We ran PET-OMat-S+D3(BJ) (machine-learned potential) on AlPS3Se (space group P1) and found that its shear modulus (Hill average) is 16.84 GPa, its Young's modulus (Hill average) is 41.89 GPa, its Poisson's ratio (Hill average) is 0.244, its longitudinal speed of sound in a polycrystal is 4.159 km/s, its transverse speed of sound in a polycrystal is 2.421 km/s and its elastic Debye temperature is 283.4 K. When orthorhombic LaLuO₃ ((001)-plane biaxial strain: -1%) is calculated with PET-MAD-S 1.6 (machine-learned potential), the volume is 14.3 Å³ per atom.